First-principles data

| Formula | System | Method | Remark | Result |
|---|---|---|---|---|
| hydroxylated β-Ga$_{2}$O$_{3}$(010) surface (5.8 terminal OH nm⁻², 5.8 bridging OH nm⁻²) | reaction O-H* + GaMe3 → O-GaMe2* + CH4 (first ligand exchange), 1.37 nm² supercell | HSE06-D3(BJ)//r²SCAN+rVV10 | not checked against measurements | adsorption energy before reaction, E(adsorbed) − E(separated) -1.08 eV; reaction energy after desorption of the gaseous product, relative to the separated reactants -1.98 eV; reaction energy to the adsorbed product state, referenced to the separated reactants, before desorption -2.19 eV; energy needed to release the adsorbed product into the gas phase 0.21 eV |
| the reaction MoCp2Cl2* + Al(CH3)2* → MoCp2Cl* + Al(CH3)2Cl* on Mo(110) | - | harmonic transition-state theory on optB88-vdW//rev-vdW-DF2 | the same calculation in rev-vdW-DF2 missed its lab check on barriers; only an estimate, as no saddle converged | log10 of the forward rate constant in site⁻¹ s⁻¹ at 200 °C and unit coverages 0.2; log10 of the forward rate constant in site⁻¹ s⁻¹ at 300 °C and unit coverages 2.3; log10 of the forward rate constant in site⁻¹ s⁻¹ at 400 °C and unit coverages 3.8; log10 k$_{b}$ (s⁻¹ per site, unit coverages) at 300 °C -20.2 |